{"compound": "V3Sn", "space_group": "Pm-3n", "method": "r2SCAN", "plasma energy [eV]": 0.48, "Fermi velocity v_F (rms) [×10⁵ m/s]": 1.08, "product of resistivity and mean free path [×10⁻¹⁶ Ω m²]": 253}
{"compound": "Sc11Rh4Ga9", "space_group": "Cmmm", "method": "r2SCAN", "Sc 3d PDOS at E_F (states/eV/Sc atom)": 0.66, "Rh 4d PDOS at E_F (states/eV/Rh atom)": 0.25, "Ga 4s PDOS at E_F (states/eV/Ga atom)": 0.020, "Ga 4p PDOS at E_F (states/eV/Ga atom)": 0.28}
{"compound": "Mo17O47", "space_group": "P1", "method": "r²SCAN+U", "average partial charge on molybdenum by Bader partitioning [e]": 2.82, "average partial charge on oxygen by Bader partitioning [e]": -1.02}
{"compound": "SrAl2Sb2", "space_group": "R-3m", "method": "r²SCAN+rVV10", "ratio of bulk modulus to shear modulus": 1.60, "longitudinal sound velocity [km s⁻¹]": 4.57, "transverse acoustic velocity [km s⁻¹]": 2.67, "average sound velocity [km s⁻¹]": 2.96, "Debye characteristic temperature [K]": 284, "amorphous limit of the lattice thermal conductivity [W/(m·K)]": 0.57}
{"compound": "Mg3CoAl3Si2", "space_group": "P-62m", "method": "r2SCAN", "shear modulus μ [GPa]": 37.6, "Young's modulus of elasticity [GPa]": 98.1, "lateral contraction ratio ν": 0.31, "mass per unit volume [g/cm³]": 3.05, "K [GPa]": 81.7, "universal anisotropy": 4.9}
{"compound": "ZrHTeCl", "space_group": "R3m", "method": "r²SCAN with spin–orbit coupling", "valence-band spin splitting [meV]": 160, "conduction-band spin splitting [meV]": 51}
{"compound": "CsCeCoS3", "space_group": "Cmcm", "method": "r²SCAN+rVV10", "net magnetization [T]": 0.14, "spin polarization of the density of states at the Fermi level [%]": -100}
{"compound": "Rb2NaCrF6", "space_group": "Fm-3m", "method": "r²SCAN+U", "shear modulus μ [GPa]": 29.2, "Young's modulus of elasticity [GPa]": 73.1, "lateral contraction ratio ν": 0.25, "mass per unit volume [g/cm³]": 4.04, "K [GPa]": 48.9, "universal anisotropy": 0.02}
{"compound": "Sr3AuZn", "space_group": "Pmmn", "method": "r2SCAN", "N(E_F) [per eV per atom]": 0.75}
{"compound": "Sr2Ir3PtGa4", "space_group": "P-4m2", "method": "r2SCAN", "principal EFG component V_zz at the Sr site [×10²¹ V/m²]": -1.08, "asymmetry parameter of the electric field gradient at Sr": 0.97, "size of the Sr NMR quadrupolar coupling C_Q [MHz]": 7.99, "frequency of the uppermost Sr NQR line [MHz]": 1.22}
{"compound": "NiCr2O6", "space_group": "P-1", "method": "r²SCAN+U shifted to the HSE06 gap", "n_c(589 nm)": 2.51, "refractive index n at 12° from [010] (λ = 589 nm)": 2.56, "refractive index at 589 nm for light polarized almost perpendicular to the bc plane": 2.60}
{"compound": "CaLaIn2", "space_group": "P4/mmm", "method": "r2SCAN", "N(E_F) [per eV per atom]": 0.57}